DFT results

Q: What does PBEsol+DMFT give for Mo₄Ta₄S₂Se₁₃I in Cm, no. 8?
A: The largest lasting magnetic moment of any d shell in the paramagnetic regime is 0.194 Bohr magnetons and the instantaneous d-shell moment (maximum over sites) is 1.781 Bohr magnetons.

Q: What does PBEsol+DMFT give for CoNiCuAl3 in P4mm?
A: The largest lasting magnetic moment of any d shell in the paramagnetic regime is 0.258 Bohr magnetons, the instantaneous d-shell moment (maximum over sites) is 1.334 Bohr magnetons and the quasiparticle mass renormalization is 1.405.